According to r2SCAN+rVV10, Ba6AuAs2 (C2/m, monoclinic) has a formation energy from the elements of -0.9 eV/atom.